First-principles data

gallium antimonate (GaSbO$_{4}$) (space group P3$_{1}$21), on the lattice of GaAsO4; PBE0@PBE; calculated electronic band gap: 4.4 eV